Simulation summary

1. sodium zirconate (space group C2/c): r2SCAN+rVV10 electron density-of-states effective mass 2.36 m_e, effective electron mass m_n* in the direction of lowest mass 1.08 m_e, electron effective mass in the heaviest direction 2.32 m_e, interband spacing to the next-higher band at the electron band edge 0.30 eV, m*_DOS,h 11.93 m_e, smallest principal effective mass of holes 3.42 m_e
2. Ca3La2Ge3 (space group P63/mcm): PBE net magnetic moment μ 0.0 μB/atom
3. K2Hf(BO3)2 (space group R-3m): HSE06 computed energy gap 5.8 eV
4. CsMgAlF6 (space group Imma): HSE06 formation enthalpy -3.6 eV atom⁻¹
5. NaAuS (space group Cmcm): r2SCAN+rVV10 ρ_calc 6.24 g/cm^3, formation energy with respect to competing phases 31 meV atom⁻¹, E_coh per atom 3.39 eV atom⁻¹
6. MgZrAu2 (space group Fm-3m): PBEsol formation enthalpy -0.6 eV atom⁻¹
7. SiCH2Br2 (space group Cc): r2SCAN+rVV10 ρ_calc 2.74 g/cm^3, formation energy with respect to competing phases 28 meV atom⁻¹, E_coh per atom 3.87 eV atom⁻¹
8. KSrF3 (space group R3c): r2SCAN low-frequency dielectric constant 6